compound & symmetry & system & functional & remark & result \\
\hline
AlB2N2P & I-4m2 & -1.5% uniaxial strain along [001] & MS2 & - & volume per atom 9.2 Å³/atom \\
Sc$_3$CoAl$_3$Ga$_2$ & P$\bar{6}$2m & - & MACE-MPA-0 (machine-learned potential) & without LO-TO splitting & highest Γ-point phonon frequency 323 cm⁻¹ \\
TiMo$_3$Si$_2$C$_6$ & P3m1 & +1.5% uniaxial deformation along [0001], cell otherwise fixed & HISS+SOC & - & electronic DOS in a window of about ±0.4 eV centered on the Fermi energy 0.279 states/eV per atom; ΔE vs. the undeformed cell 3.735 meV/atom; longitudinal stress in uniaxial tension (+) or compression (−) 6.565 GPa \\
Y$_4$AlGaN$_6$ & C2/m & - & optB88-vdW & - & calculated energy gap 0.95 eV \\